Simulation summary

1. nitrided SiO$_{2}$/4H-SiC(11$\bar{2}$0), Si atom (bonded to 1 H at 1.78 Å and 4 C at 1.89 to 1.95 Å; bonded to the added H; 6.8 Å into the 4H-SiC from the interface) at interstitial H (charge -1; 6.8 Å into the 4H-SiC from the interface) in a stack: HSE06 ΔSCF (remark: atoms' shifts narrowly missed their lab check; one small model of the interface; the frozen core made Si's shifts 12% too large in test molecules) E$_{B}$(Si 2p) − ⟨E$_{B}$⟩(Si 2p inside defect-free 4H-SiC) -0.54 eV